Computed values

We ran vdW-DF2 on a 2D form of cadmium iodide and found that its EA is 4.33 eV.
We ran r²SCAN+rVV10 on the (001) monoclinic potassium dithiomolybdate surface in C2/c (4.1 Å thin film) and found that its EA is 3.05 eV.
We ran DFT-HSE06 on the (100) orthorhombic AgNbSe3 surface in Cmcm (3.5 Å thin film) and found that its EA is 4.89 eV.
When the (10-10) surface of Pb5CdS6 in P-3m1 (10.7 Å film) is calculated with DFT (LDA), the EA is 4.33 eV.
We ran HSE12s on the (11-20) rhombohedral Hf2PtNiSi2 surface in R3m (4.2 Å thin film) and found that its EA is 3.54 eV.
When the (11-20) rhombohedral ordered In0.5Al0.5Sb surface in R3m (9.0 Å thin film) is calculated with HSE06@PBE, the EA is 3.66 eV.
When the (010) orthorhombic K2BC3N3 surface in Fdd2 (10.0 Å thin film) is calculated with r²SCAN+rVV10, the EA is 1.26 eV.
When the (010) surface of Al2GaPAs2 in Imm2 (11.9 Å film) is calculated with DFT-PBEsol, the EA is 4.30 eV.
We ran DFT-HSE06 on the (010) monoclinic CaLaAgTe3 surface in P21/m (8.7 Å thin film) and found that its EA is 3.49 eV.
We ran HISS on the (11-20) hexagonal LiBaP surface in P-6m2 (8.7 Å thin film) and found that its EA is 1.72 eV.
We ran TASK on the (110) cubic MgNbRuAl surface in F-43m (4.4 Å thin film) and found that its EA is 3.86 eV.
When the (001) monoclinic FrGaS2 surface in C2/c (5.4 Å thin film) is calculated with DFT-r2SCAN, the EA is 1.71 eV.
We ran DFT-r2SCAN on the (001) surface of NaMoF6 in Fm-3m (8.4 Å film) and found that its EA is 5.46 eV.
We ran TM on a sheet of BiTe2 in C2/m (1 layer) and found that its EA is 4.12 eV.
We ran DFT-PBEsol on the (11-20) trigonal InSiO3 surface in P-31m (9.5 Å thin film) and found that its EA is 4.80 eV.
When a 2D form of monoclinic MnS6F2 in C2/m (1-layer-thick film) is calculated with r²SCAN+rVV10 (remark: not the ground state), the EA is 4.06 eV.
We ran DFT-r2SCAN on the (100) tetragonal CaCu2GeS4 surface in I-42m (5.8 Å thin film) and found that its EA is 3.56 eV.
When the (001) facet of powellite (calcium molybdate) (5.7 Å thin film) is calculated with HSE06@PBE, the EA is 3.01 eV.
We ran r²SCAN+D3(BJ) on a 2D form of trigonal Y2CI2 in P-3m1 (1-layer-thick film) and found that its EA is 4.49 eV.
When an iodine-on-bromine substitution in a sheet of At2Br (1 out of 12) is calculated with DFT-r2SCAN (remark: doubtful), the EA is 4.79 eV.
We ran DFT-HSE06 on the (11-20) rhombohedral LiAuH2 surface in R-3m (11.0 Å thin film) and found that its EA is 3.61 eV.
When a sheet of CoSb2O3Br2 is calculated with DFT-r2SCAN (remark: not the ground state), the EA is 3.95 eV.
When the (11-20) rhombohedral SnGeSeTe surface in R3m (6.3 Å thin film) is calculated with WC, the EA is 4.25 eV.
We ran HISS on a sheet of Cu2ZrS3 in P21/m (1 layer) and found that its EA is 4.37 eV.